Simulation summary

Q: What does DFT-r2SCAN give for Sr2IrTaO6 (C2/m)?
A: The electron Fröhlich coupling constant is 1.60, the Eb (electron polaron) is 99 meV and the average ħω_LO is 61 meV.

Task: estimate the DFT-r2SCAN result for Ca2WO5 (C2).
Answer: electron Fröhlich coupling constant 4.82, Eb (electron polaron) 390 meV, hole Fröhlich parameter αh 4.59, hole polaron binding energy 365 meV and average ħω_LO 75 meV

Q: What does r2SCAN+rVV10 and r2SCAN give for orthorhombic potassium calcium bromide (Pnma)?
A: The electron Fröhlich coupling constant is 2.92, the Eb (electron polaron) is 68 meV, the e⁻ polaron eff. mass is 0.64 m₀, the hole Fröhlich parameter αh is 6.29 and the average ħω_LO is 22 meV.

Task: estimate the r2SCAN+rVV10 and r2SCAN result for ZrSnTe4 (Cmc21).
Answer: electron Fröhlich coupling constant 0.317, Eb (electron polaron) 4.9 meV, e⁻ polaron eff. mass 0.42 m₀, hole Fröhlich parameter αh 0.404, hole polaron binding energy 6.3 meV and h⁺ polaron eff. mass 0.49 m₀

Q: What does r2SCAN+rVV10 and r2SCAN give for hexagonal rubidium magnesium chloride (P6₃/mmc)?
A: The electron Fröhlich coupling constant is 3.68, the Eb (electron polaron) is 97 meV, the e⁻ polaron eff. mass is 0.86 m₀, the hole Fröhlich parameter αh is 7.43 and the average ħω_LO is 25 meV.

Q: What does r2SCAN+rVV10 and r2SCAN give for monoclinic La₄N₂Se₃ (C2/c)?
A: The electron Fröhlich coupling constant is 1.90, the Eb (electron polaron) is 75 meV, the e⁻ polaron eff. mass is 1.5 m₀ and the average ħω_LO is 38 meV.

Q: What does DFT-r2SCAN give for monoclinic CsTi₃O(PO₄)(P₂O₇)₂ (Cm)?
A: The electron Fröhlich coupling constant is 11.5, the hole Fröhlich parameter αh is 8.30 and the average ħω_LO is 74 meV.

Q: What does DFT-r2SCAN give for monoclinic Sr₂Ge₃O₈ (C2/m)?
A: The electron Fröhlich coupling constant is 1.85, the Eb (electron polaron) is 124 meV, the e⁻ polaron eff. mass is 0.54 m₀ and the average ħω_LO is 66 meV.

Q: What does r2SCAN+rVV10 and r2SCAN give for triclinic KAlH₄P₄O₁₄ (P-1)?
A: The electron Fröhlich coupling constant is 2.26, the Eb (electron polaron) is 195 meV, the e⁻ polaron eff. mass is 0.82 m₀, the hole Fröhlich parameter αh is 6.93 and the average ħω_LO is 84 meV.

Q: What does DFT-r2SCAN give for elpasolite Cs2NaYF6 (Fm-3m)?
A: The electron Fröhlich coupling constant is 4.32, the Eb (electron polaron) is 165 meV, the e⁻ polaron eff. mass is 1.3 m₀, the hole Fröhlich parameter αh is 19.2 and the average ħω_LO is 36 meV.

Q: What does r2SCAN+rVV10 and r2SCAN give for cubic Sr₂AuSb (Fm-3m)?
A: The electron Fröhlich coupling constant is 0.280, the Eb (electron polaron) is 4.9 meV, the e⁻ polaron eff. mass is 0.18 m₀, the hole Fröhlich parameter αh is 0.242, the hole polaron binding energy is 4.2 meV and the h⁺ polaron eff. mass is 0.16 m₀.

Task: estimate the r2SCAN+rVV10 and r2SCAN result for monoclinic mercury(I) perrhenate (P2₁/c).
Answer: electron Fröhlich coupling constant 6.82, hole Fröhlich parameter αh 7.93 and average ħω_LO 23 meV

Task: estimate the r2SCAN+rVV10 and r2SCAN result for tetragonal Hg₂GeSe₄ (I-4).
Answer: electron Fröhlich coupling constant 0.448, Eb (electron polaron) 6.9 meV, e⁻ polaron eff. mass 0.097 m₀, hole Fröhlich parameter αh 1.06, hole polaron binding energy 16 meV and h⁺ polaron eff. mass 0.63 m₀

Q: What does DFT-r2SCAN give for type-I clathrate Si (Pm-3n)?
A: The electron Fröhlich coupling constant is 0.003, the Eb (electron polaron) is 0.099 meV, the e⁻ polaron eff. mass is 0.72 m₀, the hole Fröhlich parameter αh is 0.002, the hole polaron binding energy is 0.091 meV and the h⁺ polaron eff. mass is 0.60 m₀.

Task: estimate the r2SCAN+rVV10 and r2SCAN result for rhombohedral BiSiSe₃ (R-3).
Answer: electron Fröhlich coupling constant 0.642, Eb (electron polaron) 12 meV, e⁻ polaron eff. mass 0.21 m₀, hole Fröhlich parameter αh 1.14, hole polaron binding energy 23 meV and h⁺ polaron eff. mass 0.67 m₀

Task: estimate the DFT-r2SCAN result for orthorhombic Hg₂ZnS₃ (Cmc2₁).
Answer: electron Fröhlich coupling constant 0.443, Eb (electron polaron) 12 meV, e⁻ polaron eff. mass 0.088 m₀, hole Fröhlich parameter αh 1.21, hole polaron binding energy 33 meV and average ħω_LO 27 meV